Calculated properties

- MgZn₄ (C2/m), neutral V_Zn, 30-atom supercell, Zn-rich conditions: r²SCAN+D3(BJ)-ATM (remark: doubtful) formation energy 0.47 eV
- Sc₆RuBi₂ (P6̄2m), neutral V_Bi, 27-atom supercell, elemental reference states: BEEF-vdW (remark: doubtful: it includes the strain energy of another functional's geometry) formation energy 2.89 eV
- Nb₅WC₂N₄ (P3m1), neutral V_Nb (site 4 of 5), 48-atom supercell, elemental reference states: r²SCAN formation energy 4.02 eV
- Y₈As₃Te₄S (R3̄m), neutral S_Te (site 1 of 2), 32-atom supercell, elemental reference states: SCAN+rVV10 (remark: doubtful: it includes the strain energy of another functional's geometry) formation energy -0.91 eV
- NiC₂N₂S₂ (C2/m), neutral N_S, 42-atom supercell, elemental reference states: r²SCAN (remark: doubtful: it includes the strain energy of another functional's geometry) formation energy 1.79 eV
- C1b NiMnSb, neutral V_Mn, 24-atom supercell, elemental reference states: r²SCAN formation energy 1.66 eV
- Li₆NCl₃ (P3̄m1), neutral Cl_N, 40-atom supercell, elemental reference states: PBEsol formation energy 1.66 eV
- Pt₃Pd₄Au (C2/m), neutral Pd_Au, 32-atom supercell, elemental reference states: PBEsol formation energy 0.01 eV
- Mg₃Zn₄S₂Se₅ (R3m), neutral Sᵢ, 42-atom supercell, elemental reference states: PBEsol formation energy 1.00 eV
- TiNbWN₃ (P6̄), neutral V_N, 36-atom supercell, elemental reference states: PET-MAD-S 1.6 (machine-learned potential) formation energy 3.22 eV
- Hf3Au2CuAl3 (P31m), neutral Al vacancy, 27-atom cell, from the pure elements: HSE06 (remark: doubtful: it includes the strain energy of another functional's geometry) formation energy 2.49 eV
- Y₁₀Sn₃As₃ (P6̄2m), neutral As_Sn, 32-atom supercell, elemental reference states: SOGGA11 (remark: doubtful: it includes the strain energy of another functional's geometry) formation energy -1.16 eV
- Pb₄SSe₂Te (P2/m), neutral Se_S, 32-atom supercell, elemental reference states: PBEsol formation energy -0.07 eV
- Ca₅MgGa₂ (Fmmm), neutral V_Mg, 32-atom supercell, elemental reference states: HSE06 (remark: doubtful: it includes the strain energy of another functional's geometry) formation energy 0.44 eV
- Ag₂CdP₂S₆, neutral P_Ag in a sheet, 33-atom supercell, elemental reference states: LDA (remark: doubtful: it includes the strain energy of another functional's geometry) formation energy 2.05 eV
- Pd₅Zn (P6̄2m), neutral V_Pd (next to 10 Pd and 2 Zn), 36-atom supercell, Pd-rich conditions: HSE06 (remark: doubtful: it includes the strain energy of another functional's geometry) formation energy 1.33 eV
- Ca₂RhZn₃ (R3̄m), neutral V_Rh, 24-atom supercell, elemental reference states: PET-OMAD-S (machine-learned potential) formation energy 2.03 eV
- Ta₂W₂MoS₁₀, neutral Ta_W (site 1 of 2) in a sheet, 30-atom supercell, elemental reference states: PBEsol formation energy -0.52 eV
- Ti₂FeRh₂CuAl₂ (P4̄m2), neutral Fe_Cu, 32-atom supercell, elemental reference states: PBEsol formation energy -0.63 eV
- ZrFe₆P₄ (P6̄m2), neutral Fe_P (9-fold site), 33-atom supercell, elemental reference states: SevenNet-0 (machine-learned potential) formation energy 2.36 eV
- PdNi₃GeSi₃ (R3), neutral Pd_Ni, 32-atom supercell, elemental reference states: r²SCAN-L (remark: doubtful: it includes the strain energy of another functional's geometry) formation energy 0.31 eV
- Ti₁₀VSb₅ (C2), neutral v_Sb (next to 10 Ti), 32-atom supercell, elemental reference states: MS-PBEl (remark: doubtful: it includes the strain energy of another functional's geometry) formation energy 3.92 eV
- ScZrS (P4/nmm), neutral Sc-on-S antisite, 24-atom cell, from the pure elements: r²SCAN+SOC formation energy 5.68 eV
- Sb4Se3 (R-3m), neutral H interstitial, 28-atom cell, Se-rich: HSE06+D3(BJ) (remark: doubtful: it includes the strain energy of another functional's geometry) formation energy 0.80 eV
- Hf₅ZnSb₃ (P6₃/mcm), neutral Znᵢ, 36-atom supercell, elemental reference states: r²SCAN formation energy 4.40 eV
- Rb₂NaRhBr₆ (P3̄m1), neutral V_Rb, 30-atom supercell, elemental reference states: r²SCAN formation energy 4.78 eV
- Mg2Au3Ag4 (C2/m), neutral Au-on-Mg antisite, 36-atom cell, from the pure elements: r²SCAN+SOC (remark: doubtful: it includes the strain energy of another functional's geometry) formation energy 0.94 eV
- CaIn₂SnO₆ (R3), neutral V_In (site 1 of 2), 30-atom supercell, elemental reference states: PBEsol (remark: doubtful: the cell, or its vacuum, may be too small for this result) formation energy 8.49 eV
- Pt₁₃Ag₃ (P6̄m2), neutral V_Pt (next to 2 Ag and 10 Pt), 48-atom supercell, Pt-rich conditions: mBEEF (remark: doubtful: it includes the strain energy of another functional's geometry) formation energy 1.10 eV
- In5AlN6 (P3m1), neutral Al-on-In antisite (site 4 of 5), 36-atom cell, from the pure elements: SevenNet-l3i5 (machine-learned potential) formation energy -2.80 eV
- GaAl₃N₃P (Amm2), neutral Al_Ga, 64-atom supercell, elemental reference states: r²SCAN+D3(BJ) (remark: doubtful: it includes the strain energy of another functional's geometry) formation energy -1.15 eV
- NaBH₃ (P1̄), neutral V_H (site 3 of 3), 60-atom supercell, elemental reference states: HSE06 formation energy 1.86 eV